Simulation summary

Compound  Symmetry  Functional  Result
tetragonal Al₄CuSc  No. 123  r²SCAN  line resistivity at 8 nm linewidth and 300 K (square cross-section, r2SCAN) 24.4 uOhm cm
orthorhombic O₄SiTi  No. 36  r²SCAN  mean atomic volume 11.1 Å3/atom